According to r²SCAN, intermetallic RbBaPtAu$_2$ [Cmcm, #63] has a density of 8.86 g/cm³, a cohesive energy of 3.63 eV/atom and a states at Fermi level of 0.468 per eV per atom.

According to r2SCAN+rVV10, GeHfKNaO$_5$ [P2$_1$, #4] has a density of 5.21 g/cm³, an energy above competing phases of 23 meV/atom and a cohesive energy of 5.61 eV/atom.

At the r2SCAN+rVV10 level, FMg$_{10}$N$_{13}$P$_4$ [Cm, #8] shows a density of 3.08 g/cm³, an energy above competing phases of 54 meV/atom and a cohesive energy of 4.66 eV/atom.

At the r2SCAN+rVV10 level, ScV2Te3 [P6322] shows a density of 6.18 g/cm³, an energy above competing phases of 94 meV/atom, a cohesive energy of 4.42 eV/atom and a states at Fermi level of 0.48 per eV per atom.

At the r²SCAN level, MgBe2F6 [C2] shows a density of 2.26 g/cm³, an energy above competing phases of 65 meV/atom and a cohesive energy of 5.17 eV/atom.

At the r2SCAN+rVV10 level, rubidium tantalum molybdenum selenide (RbTaMoSe$_4$) [Pmm2, #25] shows a density of 6.36 g/cm³, an energy above competing phases of -16 meV/atom and a cohesive energy of 4.75 eV/atom.

At the r²SCAN level, AsPt$_6$Si$_2$ [I4/mmm, #139] shows a density of 14.95 g/cm³, an energy above competing phases of 64 meV/atom, a cohesive energy of 5.70 eV/atom and a states at Fermi level of 0.27 per eV per atom.

At the r²SCAN level, intermetallic Pd$_3$Pb$_3$Bi$_4$ [P4/m, #83] shows a density of 11.24 g/cm³, an energy above competing phases of 15 meV/atom, a cohesive energy of 3.17 eV/atom and a states at Fermi level of 0.48 per eV per atom.

At the r2SCAN+rVV10 level, CdSiTe$_3$ [I$\bar{4}$2d, #122] shows a density of 5.19 g/cm³, an energy above competing phases of 24 meV/atom and a cohesive energy of 2.94 eV/atom.

According to r2SCAN+rVV10, In$_5$LiSe$_9$Te$_2$Zn$_3$ [C2, #5] has a density of 5.24 g/cm³, an energy above competing phases of 41 meV/atom and a cohesive energy of 3.16 eV/atom.

According to r²SCAN, samarium magnesium germanide (Sm$_2$MgGe$_2$) [Cmmm, #65] has a density of 6.61 g/cm³, an energy above competing phases of 48 meV/atom and a states at Fermi level of 0.49 per eV per atom.

At the r²SCAN level, actinium tin oxide (Ac$_2$SnO) [Cmcm, #63] shows a density of 7.92 g/cm³, an energy above competing phases of -1 meV/atom, a cohesive energy of 5.30 eV/atom and a states at Fermi level of 0.05 per eV per atom.

At the r2SCAN+rVV10 level, cadmium indium bromide (CdInBr$_3$) [Cmcm, #63] shows a density of 5.24 g/cm³, an energy above competing phases of 8 meV/atom and a cohesive energy of 2.60 eV/atom.

At the r2SCAN+rVV10 level, TlInSeS [R3m] shows a density of 7.08 g/cm³, an energy above competing phases of 18 meV/atom and a cohesive energy of 3.37 eV/atom.

According to r²SCAN, manganese titanium nitride (MnTiN$_2$) [P$\bar{3}$m1, #164] has a density of 5.69 g/cm³, an energy above competing phases of 25 meV/atom, a cohesive energy of 5.62 eV/atom and a states at Fermi level of 0.29 per eV per atom.

At the r²SCAN level, ordered Ga$_{0.5}$Al$_{1.5}$Te$_3$ [P$\bar{1}$, #2] shows a density of 4.35 g/cm³, an energy above competing phases of 4 meV/atom and a cohesive energy of 3.24 eV/atom.

According to r²SCAN, WCo7 [P-6m2] has a density of 11.17 g/cm³, an energy above competing phases of 161 meV/atom, a cohesive energy of 4.97 eV/atom and a states at Fermi level of 0.96 per eV per atom.

At the r²SCAN level, Ba2Sr4Y3W6N18 [I4/mmm] shows a density of 7.82 g/cm³, an energy above competing phases of -3 meV/atom, a cohesive energy of 5.97 eV/atom and a states at Fermi level of 0.11 per eV per atom.

According to r²SCAN, Ca2Ni17 [R-3m] has a density of 7.62 g/cm³, an energy above competing phases of 14 meV/atom, a cohesive energy of 4.42 eV/atom and a states at Fermi level of 0.94 per eV per atom.

At the r2SCAN+rVV10 level, BaSe$_2$Te [P$\bar{4}$2$_1$m, #113] shows a density of 5.94 g/cm³, an energy above competing phases of -35 meV/atom and a cohesive energy of 3.81 eV/atom.

According to r²SCAN, LaMoNO$_5$Sr$_2$ [Cmc2$_1$, #36] has a density of 4.91 g/cm³, an energy above competing phases of -14 meV/atom and a cohesive energy of 5.96 eV/atom.

At the r²SCAN level, aluminum tungsten nitride (Al$_2$W$_3$N$_6$) [Cmcm, #63] shows a density of 9.91 g/cm³, an energy above competing phases of 99 meV/atom and a cohesive energy of 6.31 eV/atom.

At the r²SCAN level, nickel aluminum silicide (NiAlSi) [R$\bar{3}$m, #166] shows a density of 4.57 g/cm³, a cohesive energy of 4.80 eV/atom and a states at Fermi level of 0.305 per eV per atom.

According to r²SCAN, magnesium cadmium oxide (Mg$_6$CdO$_7$) [R$\bar{3}$m, #166] has a density of 4.47 g/cm³, an energy above competing phases of 30 meV/atom and a cohesive energy of 4.93 eV/atom.